Computed values

PtPdSi<sub>2</sub> (100) surface [Pmn2<sub>1</sub>, orthorhombic], 7.1 Å thick film | PBE (remark: doubtful: it includes the strain energy of another functional's geometry) | E<sub>surf</sub> 1.5 J/m^2
B20 CoSi (001) surface, 11.1 Å thick film | PBEsol (remark: doubtful: it includes the strain energy of another functional's geometry) | E<sub>surf</sub> 2.3 J/m^2
wurtzite InP [P63mc], (10-10) surface, 14.6 Å film | MACE-MPA-0+D3(BJ) (machine-learned potential) | E<sub>surf</sub> 0.7 J/m^2 [experiment: InP (F-43m): surface energy = 0.86 J/m² (single crystal, (110) face, indentation bend fracture)]
orthorhombic ZnSb (001) surface, 4.0 Å thick film | r²SCAN+SOC (remark: doubtful: it includes the strain energy of another functional's geometry) | E<sub>surf</sub> 0.4 J/m^2
CrB-type YGe (010) surface [Cmcm, orthorhombic], 5.4 Å thick film | PW91 (remark: doubtful: it includes the strain energy of another functional's geometry) | E<sub>surf</sub> 1.0 J/m^2
CoNiB<sub>2</sub> (010) surface [Amm2, orthorhombic], 5.7 Å thick film | SevenNet-l3i5 (machine-learned potential) | E<sub>surf</sub> 2.4 J/m^2
wolframite-type ScTaO<sub>4</sub> (001) surface, 10.2 Å thick film | PBE (remark: doubtful: it includes the strain energy of another functional's geometry) | E<sub>surf</sub> 1.3 J/m^2
CsCl-type MnPd (110) surface, 8.7 Å thick film | LDA (VWN) (remark: not the ground state; doubtful: it includes the strain energy of another functional's geometry) | E<sub>surf</sub> 1.7 J/m^2
wurtzite GaAs [P63mc], (11-20) surface, 8.0 Å film | bond-order (force field) | E<sub>surf</sub> 1.1 J/m^2 [experiment: GaAs (zinc-blende, F-43m): surface energy = 0.86 J/m² ((110) face)]
Al3P2As [Imm2], (100) surface, 7.8 Å film | PBE+D3 (remark: doubtful: it includes the strain energy of another functional's geometry) | E<sub>surf</sub> 1.0 J/m^2
KF (001) surface [Fm-3m, cubic], 15.9 Å thick film | LDA (remark: doubtful: it includes the strain energy of another functional's geometry) | E<sub>surf</sub> 0.3 J/m^2
CoZnAsBr [R3m], (11-20) surface, 3.5 Å film | PBEsol | E<sub>surf</sub> 0.4 J/m^2
Mo<sub>2</sub>Ga<sub>5</sub> (100) surface [P4/mbm, tetragonal], 4.6 Å thick film | PET-MAD-S 1.6 (machine-learned potential) | E<sub>surf</sub> 1.7 J/m^2
B20 MnSi [P213], (001) surface, 6.8 Å film | PBEsol (remark: doubtful: it includes the strain energy of another functional's geometry) | E<sub>surf</sub> 2.4 J/m^2
RhRu<sub>2</sub> (0001) surface [P-3m1, trigonal], 13.2 Å thick film | PBE | E<sub>surf</sub> 2.8 J/m^2
CoNi<sub>2</sub> (0001) surface [P-3m1, trigonal], 18.0 Å thick film | vdW-DF (remark: doubtful: it includes the strain energy of another functional's geometry) | E<sub>surf</sub> 1.9 J/m^2